formula  case  method  widening of the opening (mean in-plane move of the nearest O atoms away from the guest) [Å]  widening of the opening (mean in-plane move of the nearest Si atoms away from the guest) [Å]
isolated H2S molecule on defect-free, free-standing hexagonal bilayer SiO2  at its minimum within the opening  r2SCAN+rVV10  0.10  0.03